Task: estimate the DFT (PBE) result for W₂MnB₂ (P4/mbm).
Answer: mass density 13.83 g/cm3, energy above the lowest-energy combination of other phases -17 meV per atom, cohesion energy 7.06 eV/atom and total density of states (TDOS) at EF 0.44 per eV per atom

Q: What does DFT (PBE) give for ThUCoRu₅ (P4/mmm)?
A: The mass density is 13.18 g/cm3, the energy above the lowest-energy combination of other phases is 111 meV per atom, the cohesion energy is 6.59 eV/atom and the total density of states (TDOS) at EF is 1.17 per eV per atom.